First-principles data

| Crystal | Case | Functional | Remark | Bader charge on Ni in the ground state [e] | Ni Bader charge (core-hole state, incl. hole charge) [e] |
|---|---|---|---|---|---|
| pristine NiSi(010) in the Pnma setting with b as the smallest lattice parameter | surface Ni atom (bonded to 4 Si, and to Br of the adsorbate; 0.2 Å above the adsorbate-free surface's top heavy atom) beside reacted SiBr4 (split into Br3Si (on Ni and Si) and Br (on Si)), coverage = 0.89/nm2 | r2SCAN on r2SCAN+rVV10 geometries | the thin slab distorts; the surface is metastable, as it has a lower form; other products may be lower | -0.40 | -0.02 |